Simulation summary

According to HSE12, the (010) face of CrIr5 in Cmmm (5.7 Å slab) has a total magnetic moment per atom of 0.2 μ_B/atom.